We ran HSE on Zr substituting for Ta in TaW4Mo (P21/m) (1 in 4) and found that its substitution energy is 0.86 eV.
We ran r²SCAN on a vanadium-for-Al substitution (site 1 of 3) in h-Al2Ti (substitution level 1/24) and found that its substitution energy is 0.62 eV.
We ran r²SCAN on the P_O defect (next to 1 W) in wolframite-type magnesium tungstate (P2/c) (substitution level 1/16) and found that its substitution energy is 7.22 eV.
We ran r2SCAN+rVV10+SOC on the Pb_Sn defect in CSn3Zr5 (P63/mcm) (substitution level 1/12) (remark: doubtful: it includes the strain energy of another functional's geometry) and found that its substitution energy is 0.61 eV.
We ran r2SCAN+rVV10 on the O_N defect in CCrNNb (P4/mmm) (substitution level 1/8) and found that its substitution energy is -1.90 eV.
When Cd substituting for Ga in La2GaAl5 (Amm2) (1 in 4) is calculated with r2SCAN+SOC, the substitution energy is 0.77 eV.
When Sn substituting for Al (site 1 of 2) in CaAl2O4 (P21/m) (1 in 8) is calculated with PET-OMat-S+D3(BJ) (machine-learned potential), the substitution energy is 6.11 eV.
When the Hf_Sr defect in GaPdSrZn (R3m) (substitution level 1/8) is calculated with vdW-DF-cx (remark: doubtful: it includes the strain energy of another functional's geometry), the substitution energy is 1.58 eV.
When the Mo_V defect in vanadium monoselenide (Cmcm) (substitution level 1/16) is calculated with HSE (remark: doubtful: it includes the strain energy of another functional's geometry), the substitution energy is 3.19 eV.
When the N_O defect (site 2 of 2) in Bi2LaO6Sc (R3) (substitution level 1/24) is calculated with GGA-PBEsol, the substitution energy is 4.75 eV.
When the As_Ge defect in GeSi3W2 (P21/m) (substitution level 1/4) is calculated with PET-OMat-S (machine-learned potential), the substitution energy is 0.41 eV.
When the Te_Sb defect in AlGa2PSb2 (Cm) (substitution level 1/10) is calculated with r2SCAN+D3(BJ) (remark: doubtful), the substitution energy is 0.53 eV.
We ran DFT-LDA on the Se_O defect in O1-nickel dioxide (substitution level 1/18) (remark: doubtful: it includes the strain energy of another functional's geometry) and found that its substitution energy is 1.43 eV.
We ran PET-OMat-S (machine-learned potential) on Nb substituting for Hf in Hf4Co7Ge6 (Im-3m) (1 in 8) and found that its substitution energy is 1.09 eV.
When the B_C defect in AuCMnY2 (P4/mmm) (substitution level 1/6) is calculated with r²SCAN, the substitution energy is 1.35 eV.
We ran GGA-PBEsol on the Ba_K defect (14-fold site) in IK5O2Pd (P4/mmm) (substitution level 1/20) and found that its substitution energy is -0.71 eV.